Formula, Symmetry, Case, Functional, Remark, Result
bare Mo(110), -, "reaction [C4H9O3P]H* + MoOCl4 → [C4H9O3P]MoOCl3* + HCl at a full inhibitor layer of butylphosphonic acid (bound by BuPO3H2 → PC4H10O3* + ½ H2; 5.9 per nm²), less one molecule per cell,, 1.54 nm² cell, gas at 10 Pa", transition-state theory on r2SCAN+rVV10, "not checked against measurements; each molecule is taken to wait as the bound ion; from a constrained structure, not a true saddle; its electronic state is in doubt; the adsorbed precursor is ionized, so this holds only at about one per cell; the reference layer relaxed to a lower form; with estimated vibrations", log10 of the pre-exponential factor for the reaction from the adsorbed state in s⁻¹ at 400 °C 12.2; log10 of the forward rate constant from the adsorbed state (s⁻¹) at 400 °C -12.7
(0001)-oriented α-Al2O3 with its surface hydroxylated to 15.3 bridging OH per nm², -, "Hf atom (in ClHf; bonded to Cl, and to 3 O of the surface) of the adsorbed product of the step O-H* + (O)2HfCl2* → (O)3HfCl* + HCl (earlier: HfCl4 binds at O-H and loses Cl as HCl, then the grafted group loses Cl as HCl to another O-H), at a coverage of 0.73/nm²", PBEsol ΔSCF on r2SCAN+rVV10 geometries, "its lab check passed, but had no case like this; its calibration, in a metal, may not carry over; the product may have lower forms; less sure for a transition metal in a compound", "Hf 4f7/2 core-level binding energy (CLBE, from the surface's pre-adsorption vacuum level, aligned to one measured peak) 19.86 eV"
amorphous SiO2 with 4.1 OH per 100 Å² of surface, -, "reaction O-H* + MoCl5 → O-MoCl4* + HCl at a full inhibitor layer of bis(dimethylamino)dimethylsilane (bound by SiMe2(NMe2)2 + H* → SiC4H12N* + C2H7N; 2.1 per nm²), less one molecule per cell,, supercell area 1.45 nm², p_gas = 10 Pa", transition-state theory on HSE06-D3(BJ)//r2SCAN+rVV10, not checked against measurements; one patch of a glass that a learned potential made; the reference layer relaxed to a lower form; the slab has a lower form; with estimated vibrations, "activation energy of the reaction from the adsorbed state, from the local Arrhenius slope at 400 °C 0.89 eV; log10 of the forward rate constant from the adsorbed state (s⁻¹) at 400 °C 6.6; log k_b (base 10, backward reaction, s⁻¹) at 400 °C 7.2; activation energy from the local Arrhenius slope for gaseous product desorption at 400 °C 0.23 eV; log10 k in s⁻¹ for the product desorption step at 400 °C 12.6; log10 of the reactive sticking probability at 400 °C -5.1"
amorphous In-Ga-Zn oxide (In:Ga:Zn = 1:1:2), -, "Ga atom (bonded to 4 O; 2.80 Å from the defect) at interstitial H (charge -1; as a hydroxyl; nearest metals Zn at 2.3 Å, Zn at 2.3 Å, Ga at 2.5 Å, Ga at 2.8 Å and In at 3.0 Å)", LAK on r2SCAN geometries, "such values missed their lab check; a learned potential made the glass; metals trap two of the electrons, and in HSE06 such forms are almost never as stable as charge +1", ⁷¹Ga C_Q 14.1 MHz
"HfCl4 on GaN(10-10) with NH2 on all top Ga sites and H on all top N sites, one per site", -, "non-dissociative adsorption, θ = 1.01 nm⁻²", HSE06-D3//r2SCAN+rVV10, not checked against measurements, "adsorption energy, negative when adsorption is favourable -2.66 eV"
beta-silicon nitride, P63/m, "carbon–carbon defect pair (C_N–C_Si), charge 0, spin 1/2, on the N site with 3 Si at a mean 1.73 Å, about Cs symmetry, nucleus: Si with 3 N at 1.73 to 1.75 Å and 1 C at 1.86 Å, 1.86 Å from the atom with the most spin", HSE, -, net unpaired spin inside the atomic Voronoi polyhedron 0.016 electrons; local s-channel spin population (PAW-sphere projection) -0.005 electrons; atomic p spin population ρ_p (PAW sphere) -0.005 electrons; integrated d spin density inside the atomic PAW sphere 0.010 electrons
beta-gallium(III) oxide, C2/m, "fluorine–nitrogen defect pair (F_O–N_O), charge +1, spin 1/2, on the O site with 3 Ga at a mean 1.91 Å and the O site with 3 Ga at a mean 1.87 Å, about C1 symmetry, nucleus: O with 3 Ga at 1.80 to 1.97 Å, 2.88 Å from the atom with the most spin", r2SCAN on HSE06 geometries, in a test radical the isotropic part was over 25% off the all-electron value, isotropic ¹⁷O HFCC -8.81 MHz; A_dip(¹⁷O) (A∥ = A_iso + 2A_dip) -5.93 MHz
[Cu(H2PO4)(H2O)5]+ in water, -, "octahedral, doublet, ligand bound by 1 phosphoryl O, protonated at phosphoryl O ×2; ligand, in any protonation state: phosphate", ωB97M-V/SMD//B3LYP-D4 with no outer waters, -, HOMO energy -10.858 eV; orbital energy of the possibly diffuse LUMO -0.844 eV; continuum solvation energy -379.0 kJ/mol; total dipole moment (COM origin) 14.89 D
"thermal ALD of RhAl on Al/Rh-terminated RhAl(110) using RhCl3, Al(CH3)2Cl and H2 in sequence", -, "doses: 10 Pa for 2 s then 100 Pa for 10 s then 100 Pa for 10 s, with 5 s purges", a mean-field microkinetic model on rev-vdW-DF2 (worse than guessing on published processes), "this model missed its lab check; growth from the precursor alone may be false; saturation is unsure, as dense layers rebuild the surface; the film may be impure; near this end, growth may be false, as a reactant would probably just condense", low-temperature edge of the ALD window for temperatures scanned from 50 to 400 °C 175 °C
a-InGaZnO (In:Ga:Zn = 5:1:6) with one O atom replaced by N, -, "at an O site originally bonded to Zn at 1.97 Å, In at 2.05 Å, In at 2.12 Å, Zn at 2.33 Å, Fermi level at the conduction band minimum, against ½N2 and ½O2", HSE, "a learned potential made the glass; not checked against measurements, and a related check on crystals missed; one site in one model", E^f (q = +1) 5.19 eV; E^f (q = -1) 3.91 eV
the aqueous cleavage of the Ga-P bond of Ga(OH)2(H2O)-PH2 (a cluster model of GaP) by water, -, "2 further explicit waters, in pure water, hydrolysis", DLPNO-CCSD(T)/CBS//B3LYP-D4 plus ωB97M-V/SMD solvation, "this method missed its lab check; the metal has fewer neighbors than in many solids, so may react far more easily than its film; the metal may hold too few waters; ωB97M-V's barriers on metals are below measured ones", Gibbs energy of activation at 25 °C taken as the largest increase from the reactants or any preceding minimum 76.2 kJ/mol; decadic logarithm of the Eyring–Polanyi rate per bond in s⁻¹ at 25 °C in neat water -0.6
"P42/nmc-phase ZrO2 whose cation sites are 6.25% Mg and whose O sites are 3.12% vacant, the vacancies compensating the dopant", -, "coherent with the (001) plane of the polar phase at +2% biaxial strain, in its own most stable orientation, one SQS supercell (Zr30Mg2O62)", r2SCAN+rVV10, "the tetragonal cell is distorted, and is tetragonal only on average", density (ρ) 5.644 g cm⁻³
amorphous In-Ga-Zn oxide (In:Ga:Zn = 10:1:1), -, "O atom (bonded to 3 In at 2.12 to 2.15 Å), defect-free, quenched sample 4", r2SCAN with semicore states, such values missed their lab check; a learned potential made the glass, ¹⁷O QCC (C_Q) 5.19 MHz
"chlorinated m-HfO2(-111), Cl areal density 9.2 × 10¹⁴ cm⁻²", -, "reaction Hf(tfac)* + 3 Cl* → Hf vacancy + HfCl3(tfac)(g) (tfac = trifluoroacetylacetonate) at a top Hf atom (originally bonded to 4 O and 3 Cl), A = 1.31 nm² per surface cell", HSE06-D3(BJ)//r2SCAN+rVV10, not checked against measurements; includes the strain of a crowded layer; may include a rearrangement of the surface, etch product desorption energy 2.43 eV
F-43m phase of GaAs with Te-for-As substitution at 6.25% of the As positions (doping level 1.4×10²¹ cm⁻³), -, "periodically repeated neutral dopants, lattice constants fixed at the undoped r2SCAN values, no SOC", LAK on r2SCAN geometries, not checked against measurements, "root-mean-square matrix element for electron scattering by dopants, multiplied by the cell volume, at wavevector transfer 1.11 Å⁻¹ and 0.41 eV from the band edge 11 eV Å³"
amorphous InGaZnO4 (cooled at 270 K/ps), -, O atom (of those within 4 Å) whose 1s level changes most at an O vacancy holding two H (charge 0), HSE06 ΔSCF on r2SCAN geometries, not checked against measurements; a learned potential made the glass; some sites include a lasting rearrangement of the glass, "O 1s ⟨ΔE_b⟩ over 8 sites (zero at the mean O binding energy of the film without defects) 0.18 eV; O 1s core-level binding energy shift relative to the O average in the defect-free film (minimum over 8 sites) -0.78 eV; O 1s chemical shift with respect to the average O 1s binding energy in the defect-free film, highest of 8 sites 0.65 eV; site-to-site variation (1σ) in the O 1s core-level shift across 8 sites 0.48 eV"